hafnium telluride (HfTe) in P-6m2, (11-20) surface plane, 5.5-Å-thick slab by HSE06 => DOS near E_F (about ±0.2 eV) 0.528 states/eV per atom